Computed values

Q: What does r2SCAN+rVV10 give for Tl2CuPSe4 [I-4]?
A: The distance between the nearest phosphorus and selenium atoms is 2.25 Å, the distance between the nearest copper and selenium atoms is 2.39 Å and the distance between the nearest thallium and selenium atoms is 3.20 Å.

Task: estimate the DFT-r2SCAN result for Ti2PdPt2 [P4/mbm].
Answer: distance between the nearest titanium and platinum atoms 2.54 Å and distance between the nearest palladium and platinum atoms 2.86 Å